DFT results

## Y2Ag2Sn3 (space group Cmcm)
r2SCAN results
nearest-neighbour Ag–Sn distance: 2.75 Å
nearest-neighbour Y–Ag distance: 3.19 Å
nearest-neighbour Y–Sn distance: 3.23 Å

## cesium calcium copper chloride (CsCaCuCl<sub>4</sub>) (space group No. 11)
r2SCAN+rVV10 results
nearest-neighbour Cu–Cl distance: 2.26 Å
nearest-neighbour Ca–Cl distance: 2.68 Å
nearest-neighbour Cs–Cl distance: 3.24 Å